Crystal, Case, Functional, Remark, Apparent activation energy relative to the gas-phase reactant [eV]
(CH₃)₃CNH₂* dissociation to CH₃C(CH₂)(CH₃)NH₂* + H* on F/Ru(0001) with 11.8 F atoms/nm², 1.02 nm² surface supercell, optB88-vdW//rev-vdW-DF2, "the same calculation in rev-vdW-DF2 missed its lab check on clean surfaces' barriers; the barrier may be too high, as the path starts above the reactants' lowest state; any barrier to entering the layer is left out", -0.53